First-principles data

[r2SCAN+rVV10] O-vacancy defect near the interface of an amorphous HfO2 film on amorphous SiO2, 0.3 Å into the amorphous HfO2 from interface 1, total charge 0, reaction: the O vacancy + H2 → 2 H on its cations (remark: one path at one site in one model; the H2 is bound to the site; the reactants have a lower arrangement; not checked against measurements): energy of the initial state relative to the neutral site alone and H2 in the gas = 0.42 eV
[ωB97M-V//PBE0-D3(BJ)] the gas-phase reaction NiI2 + NH3 → NiI(NH2) + HI (remark: not checked against measurements; the saddle lies below the separated products; the barrier from the reactants' complex may be much higher): activation enthalpy at 298 K (one step, from separated reactants) = 87.4 kJ/mol, Gibbs energy of activation at 298 K and 1 bar (one step, from separated reactants) = 120 kJ/mol, Gibbs energy of activation at 500 K and 1 bar (one step, from separated reactants) = 143 kJ/mol, Gibbs energy of activation at 700 K and 1 bar (one step, from separated reactants) = 164 kJ/mol